F on O's site next to F on O's site in rutile TiO2 (space group P42/mnm) (charge 0, spin 1, about C2 symmetry, nucleus: Ti with 6 O at 1.91 to 2.00 Å, 3.56 Å from the atom with the most spin, mean of 2 alike) was studied in DD-PBE0 on HSE06 geometries (remark: hardly checked against measurements for such a metal; the orbital term is left out, and may be large), where its axial component of the ⁴⁷Ti hyperfine tensor, (A∥ − a_iso)/2 equals -0.21 MHz.
A Hf_Al-Ti_Al pair in AlN (charge -1, spin 3/2, about C1 symmetry, nucleus: Ti with 4 N at 2.07 to 2.18 Å, part of the defect and with the most spin) was studied in DD-PBE0 on HSE06 geometries (remark: transition-metal guests' couplings missed their lab check; the ground state is unsure; the orbital term is left out, and may be large), where its axial component of the ⁴⁷Ti hyperfine tensor, (A∥ − a_iso)/2 equals -3.78 MHz.